Calculated properties

GaN (P63mc), cleavage through a sheet of P on N sites in the (10-10) plane, wurtzite structure, 1.51 P per nm² or 1 per 4 primitive cells of the plane, neutral cell, cut between atomic planes 1.84 Å apart, with Ga and N outermost on both sides; r2SCAN+rVV10 on r2SCAN geometries (remark: not checked against measurements); segregation energy per P atom from the bulk to the relaxed fracture surface (negative for an embrittler) -2.18 eV; relative shift of the relaxed separation work from the pure-crystal value -12.8 %; relaxed cleavage energy (sum over both faces) 3.60 J/m^2